CH3CCH2(ads) → CH2CCH2(ads) + H(ads) on RhAl(110) with mixed Al/Rh termination / optB88-vdW//rev-vdW-DF2 (remark: not checked against measurements) / surface reaction energy ΔE, each adsorbate in its own cell -0.12 eV
bare Si(001)-2×1 surface, reaction Si3H8(g) → Si2H5* + SiH3* (dissociative adsorption; the two halves go to facing atoms of two dimer rows) at whichever two nearby dimer atoms give the lowest path (bare Si and bare Si), surface supercell of 2.36 nm² / r²SCAN+rVV10 (remark: not checked against measurements; a state with two lone dangling bonds may have a lower, spin-polarized form) / product energy referenced to the separated reactants -2.47 eV
reaction Mo((CH3)3CNH)(NH2)* → Mo((CH3)3CNH2)(NH)* on Mo/N-terminated β-Mo2N(001) / RPBE//rev-vdW-DF2 (remark: this method puts whole depositions too far uphill; the program warned about an electronic state) / surface reaction energy ΔE, each adsorbate in its own cell 0.60 eV
amorphous Si3N4 with 4.3 NH2 and 4.3 NH per nm², carrying the product of Ru(dmbd)(CO)3 → Ru(dmbd)(CO)2* + CO, reaction Ru(dmbd)(CO)2* + H2 → RuH(CO)2(dmbd·H)*, supercell area of 1.16 nm² / ωB97M-V//r²SCAN+rVV10 (remark: not checked against measurements; its edge-sharing tetrahedra may be unusually reactive; one patch of a glass that a learned potential made; the slab has a lower form) / ΔE, separated reactants → adsorbed products 0.03 eV
AlCl3* dissociation to AlCl2* + Cl* at the (321) surface of molybdenum / optB88-vdW//rev-vdW-DF2 (remark: this method puts whole depositions too far uphill) / surface reaction energy ΔE, each adsorbate in its own cell -0.69 eV
Al–acac bond cleavage (Al(acac)* → Al* + acac*) on the Rh(111) facet, acac: acetylacetonate / r²SCAN+rVV10//rev-vdW-DF2 (remark: this method puts whole depositions too far uphill; the slab's lower magnetic state isn't used) / surface reaction energy ΔE, each adsorbate in its own cell 1.13 eV
CH3C(O)CHC(CH2)O(ads) → CH3C(O)CHCCH2(ads) + O(ads) on Al3Sc(111) with mixed Al/Sc termination / optB88-vdW//rev-vdW-DF2 (remark: not checked against measurements) / surface reaction energy ΔE, each adsorbate in its own cell -1.48 eV
AlClF(ads) → AlCl(ads) + F(ads) on CoAl(110) with mixed Al/Co termination / optB88-vdW//rev-vdW-DF2 (remark: this method puts whole depositions too far uphill) / surface reaction energy ΔE, each adsorbate in its own cell 0.52 eV
the reaction Ti(NH3)Cl* → Ti(NH3)* + Cl* on N/Ti-terminated TiN(100) / optB88-vdW//rev-vdW-DF2 (remark: this method puts whole depositions too far uphill) / surface reaction energy ΔE, each adsorbate in its own cell 1.15 eV
reaction Ru(Me-amd)2(CO)2* + H* → Ru(Me-amd)(CO)2* + HMe-amd* on Ru/Si-terminated CsCl-type RuSi(110), HMe-amd: N,N'-dimethylacetamidine, Me-amd: N,N'-dimethylacetamidinate / optB88-vdW//rev-vdW-DF2 (remark: this method puts whole depositions too far uphill) / surface reaction energy ΔE, each adsorbate in its own cell -2.45 eV
bare tetragonal W2N(001), of the β-Mo2N type, reaction H2 → H* + H* (on the surface's metal atoms), supercell area of 1.46 nm² / optB88-vdW//r²SCAN+rVV10 (remark: not checked against measurements; its electronic state is in doubt; the slab has a lower form) / adsorbed-product state energy with respect to the isolated reactants (with annealing of the surface) -1.13 eV
methylated amorphous SiO2 (a model of SiOCH), with 2.8 Si-CH3 and 1.4 OH per nm², carrying the product of O-H* + Ru(PhEt)(Et-chd) → O-Ru(PhEt)(Et-chd·H)*, reaction Ru(PhEt)(Et-chd·H)* + H2 → RuH(PhEt)* + Et-chd·H2, 1.45 nm² cell / rev-vdW-DF2//r²SCAN+rVV10 (remark: not checked against measurements; one patch of a glass that a learned potential made; the slab may have a lower form) / ΔE, separated reactants → adsorbed products -0.92 eV / reaction energy from the separated reactants to the separated products 0.34 eV / E_des of the gaseous product 1.26 eV
otherwise clean Ge0.875Sn0.125(001)-(2×1) coherently strained to Ge (−1.9% strain), reaction Cl* + H* → HCl(g) (recombinative desorption) at the two atoms of one dimer (Ge-Cl and Ge-H), surface supercell of 2.56 nm² / rev-vdW-DF2//r²SCAN+rVV10 (remark: not checked against measurements; one random arrangement of the alloy) / reaction energy with products at infinite separation 1.52 eV / reaction energy with products still adsorbed 1.29 eV / desorption energy of the gas-phase product 0.23 eV
OH-terminated amorphous Ta2O5 (4.7 OH nm⁻²), reaction AcOH → OAc* + H* (by O-H scission; AcOH = acetic acid), supercell area of 1.27 nm² / optB88-vdW//r²SCAN+rVV10 (remark: not checked against measurements; one patch of a glass that a learned potential made; the slab has a lower form) / ΔE, separated reactants → adsorbed products -1.30 eV
decomposition of surface-bound Ir(cyclo-CH2CHCHCHCHCH) to adsorbed Ir and adsorbed cyclo-CH2CHCHCHCHCH on iridium (211) / rev-vdW-DF2 (remark: this method puts whole depositions too far uphill) / surface reaction energy ΔE, each adsorbate in its own cell -0.04 eV
the reaction dmbd* + O* → CH3C(CH)C(CH2)CH3* + OH* on Ru(10-11), dmbd: 2,3-dimethylbutadiene / rev-vdW-DF2 (remark: not checked against measurements) / surface reaction energy ΔE, each adsorbate in its own cell 0.15 eV
Si0.5Ge0.5(100)-2×1 capped with one F per dimer atom, etch step (*Ge)SiF3 + F(g) → *Ge• + SiF4(g) (F• breaking the last Si-Ge back bond, from the Si side; once the site has reacted with 2 F2), initial bond lengths at one Si site: Si–F 1.56, 1.59, 1.59 Å, Si–Ge 2.36 Å, cell area 1.22 nm² / HSE06-D3(BJ)//r²SCAN+rVV10 (remark: not checked against measurements; its electronic state is in doubt; one random arrangement of the alloy) / energy of the adsorbed product state with respect to the separated reactants -4.68 eV / desorption energy of the volatile product 0.48 eV
CH3NC(CH2)N* → CH2CN* + CH3N* on Al-terminated RuAl(100) / rev-vdW-DF2 (remark: not checked against measurements) / surface reaction energy ΔE, each adsorbate in its own cell 0.88 eV
AlCl4(ads) → AlCl3(ads) + Cl(ads) on IrAl(110) with mixed Al/Ir termination / optB88-vdW//rev-vdW-DF2 (remark: this method puts whole depositions too far uphill) / surface reaction energy ΔE, each adsorbate in its own cell -0.49 eV
bare NiSi(010), in the setting Pnma, whose b is the shortest axis, etch step CCl4(g) → CCl2 (on 2 Ni) + 2 Cl (each on 1 Si), where the CCl2 is held only through its Cl, with no bond from its C to the surface (CCl4 breaking its C-Cl bond), 1.13 nm² cell / r²SCAN+rVV10 (remark: not checked against measurements; a far lower form of the product probably exists; a structure isn't fully relaxed; the surface is metastable, as it has a lower form) / energy of reaction, separated reactants to product -2.41 eV
the reaction CH3N(C)CH2CH2N(CH)CH3* → CH3N(C)CH2CH2NCH3* + CH* on Al/Ni-terminated NiAl(110) / r²SCAN+rVV10//rev-vdW-DF2 (remark: not checked against measurements) / surface reaction energy ΔE, each adsorbate in its own cell -0.14 eV
OH-terminated amorphous HfO2 (6.7 OH nm⁻²), reaction O-[C3H9Si]* + Hf(NMe2)4 → O-Hf(NMe2)3* + [C3H9Si]NMe2 (Hf(NMe2)4 = tetrakis(dimethylamido)hafnium) at a full inhibitor layer of chlorotrimethylsilane (bound by SiMe3Cl + H* → SiC3H9* + HCl; 2.5 per nm²), less one molecule per cell,, supercell area of 1.19 nm² / ωB97M-V//r²SCAN+rVV10 (remark: not checked against measurements; one patch of a glass that a learned potential made; other bonds change too) / ΔE, separated reactants → adsorbed products -1.49 eV / reaction energy from the separated reactants to the separated products -0.65 eV
SiHI2(ads) → SiI2(ads) + H(ads) on CoSi2(110) with mixed Co/Si termination / RPBE//rev-vdW-DF2 (remark: not checked against measurements; an adsorbate has partly split) / surface reaction energy ΔE, each adsorbate in its own cell -0.06 eV
Al2O3 in non-crystalline form, reaction Al-O + HF → Al-F + H-O of one molecule with one Al-O bond, at a typical 1.79 Å bond making Al–O–Al angles of 125° and 134°, target Al bonded to 4 O, leaving O to 3 Al / r²SCAN+rVV10 (remark: this method missed its lab check on reaction energies; a learned potential made the glass; other bonds change too; the search is unsure in glasses with a metal; the molecule falls apart with no barrier; the attacked bond doesn't fully break) / product-state energy with the free molecule plus empty glass as the zero of energy (negative = more stable) -1.03 eV